Computed values

DFT (r2SCAN) run on WSi2 in No. 139, Re diffusing by the vacancy mechanism, substitutional on the W site, paired with V_W (remark: not checked against measurements; may not be converged with the cell's size; a structure wasn't relaxed in its final electronic state) finished: solute-vacancy binding energy (positive if they attract) = 0.12 eV
DFT (r2SCAN) run on ZrN in No. 225, Be diffusing by the vacancy mechanism, substitutional on the Zr site, paired with V_Zr (remark: not checked against measurements) finished: solute-vacancy binding energy (positive if they attract) = 0.35 eV
RPBE on r²SCAN geometries run on RuSi in No. 221, In diffusing by the vacancy mechanism, substitutional on the Si site, paired with V_Si (remark: not checked against measurements) finished: solute-vacancy binding energy (positive if they attract) = 0.17 eV
DFT (r2SCAN) run on Mo2C in No. 60, Ag diffusing by the vacancy mechanism, on the Mo site, paired with a V_Mo, axes a < c < b (remark: not checked against measurements) finished: solute-vacancy binding energy (positive if they attract) = 0.50 eV
PBEsol on r²SCAN geometries run on Ti3SiC2 in P63/mmc, Bi migration by the vacancy mechanism, on Si's site, paired with a vacancy of Si (remark: not checked against measurements) finished: solute-vacancy binding energy (positive if they attract) = 0.13 eV
PBEsol on r²SCAN geometries run on MoP in No. 187, Ta diffusing by the vacancy mechanism, substitutional on the Mo site, paired with V_Mo (remark: not checked against measurements; a structure wasn't relaxed in its final electronic state) finished: solute-vacancy binding energy (positive if they attract) = 0.06 eV
DFT (r2SCAN) run on VN in P-6m2, Ni migration by the vacancy mechanism, on N's site, paired with a vacancy of N (remark: not checked against measurements) finished: solute-vacancy binding energy (positive if they attract) = 0.95 eV
optB86b-vdW on r²SCAN geometries run on Ni2Al3 in No. 164, Ga diffusing by the vacancy mechanism, substitutional on the Ni site, paired with V_Ni (remark: not checked against measurements) finished: solute-vacancy binding energy (positive if they attract) = 0.18 eV
DFT (r2SCAN) run on RuAl in No. 221, Ge diffusing by the vacancy mechanism, from substitutional Ge on the Ru sublattice plus an Ru vacancy, the most stable pair having Ge on an Al site (remark: not checked against measurements; the host rearranges differently round the pair and the lone vacancy) finished: solute-vacancy binding energy (positive if they attract) = 0.65 eV
DFT (r2SCAN) run on ZrB2 in P6/mmm, Au migration by the vacancy mechanism, on Zr's site, paired with a vacancy of Zr (remark: not checked against measurements; may not be converged with the cell's size) finished: solute-vacancy binding energy (positive if they attract) = 0.65 eV
DFT (r2SCAN) run on RuTi in No. 221, Pd diffusing by the vacancy mechanism, substitutional on the Ti site, paired with V_Ti (remark: not checked against measurements; may not be converged with the cell's size) finished: solute-vacancy binding energy (positive if they attract) = -0.27 eV
DFT (r2SCAN) run on V2N in P-31m, Ti migration by the vacancy mechanism, on V's site, paired with a vacancy of V (remark: not checked against measurements) finished: solute-vacancy binding energy (positive if they attract) = 0.01 eV